DFT results

## gas-phase dissociative electron attachment e⁻ + MoO(NMe2)2 → Mo(NMe2)2⁻ + O
PBE0-D3(BJ)//ωB97X-D3(BJ) results
remark: not checked against measurements
thermochemical threshold at 0 K: 6.11 eV

## amorphous SiO2 with 4.1 OH per nm², etch step (*O)2SiF(OH) + HF(g) → (*O)SiF2(OH) + *OH (HF breaking the Si-O back bond), at a site where one Si atom starts bonded to F at 1.59, O at 1.59, O at 1.61, O at 1.63 Å, 1.45 nm² cell
transition-state theory on r2SCAN+rVV10 results
remark: this method missed its lab check on barriers; a higher saddle may lie on the way; one patch of a glass that a learned potential made; one site of one small amorphous model; the reference surface relaxed to a lower form; the surface is metastable, as it has a lower form
log10 of the pseudo-first-order rate constant in s⁻¹ per free site, from the gas at 1 Torr and 250 °C: -0.7
log10 of the pseudo-first-order rate constant in s⁻¹ per free site, from the gas at 1 Torr and 600 °C: 0.6
log10 of the kinetic constant in s⁻¹ for the adsorbed molecule passing over the barrier at 25 °C: -5.6
log10 of the kinetic constant in s⁻¹ for the adsorbed molecule passing over the barrier at 250 °C: 2.0
log10 of the kinetic constant in s⁻¹ for the adsorbed molecule passing over the barrier at 600 °C: 6.1

## Cl atom loss from gaseous GeOCl<sub>2</sub> to form GeOCl
B2GP-PLYP-D3(BJ)//ωB97X-D3(BJ) results
remark: not checked against measurements
bond dissociation energy at 0 K: 3.52 eV

## pristine tetragonal SrTiO<sub>3</sub>(001) with TiO<sub>2</sub> termination, etch step *OH + *OH → *O + H2O(g) (H2O forming from OH and a neighbouring OH; once the site has reacted with 2 HBr), in-plane supercell area: 1.21 nm2
r2SCAN+rVV10 results
Bader charge of the reacting H at the TS: 0.62 e